ordered Mg0.5Cd0.5Te in I-42d, substitutional vanadium on the Mg site / r2SCAN+rVV10 with HSE06 band edges / number of unpaired spins in charge state +1 2 / number of unpaired spins in charge state 0 3
ferroelectric LiNbO3 in R3c, O vacancy / r2SCAN with HSE06 band edges (remark: further charges may be stable) / number of unpaired spins in charge state +2 0.00 / number of unpaired spins in charge state +1 1 / number of unpaired spins in charge state 0 0.00
LiNbO3-type MgTiO3 in R3c, interstitial O / r2SCAN with HSE06 band edges (remark: further charges may be stable) / number of unpaired spins in charge state +3 1 / number of unpaired spins in charge state +1 1 / number of unpaired spins in charge state 0 0.00 / number of unpaired spins in charge state -2 0.00
NASICON-type RbSn2(PO4)3, substitutional N on the O site (NO), site 18f at 0.09 0.86 0.7 / r2SCAN with HSE06 band edges / number of unpaired spins in charge state +1 2 / number of unpaired spins in charge state 0 1 / number of unpaired spins in charge state -1 0.00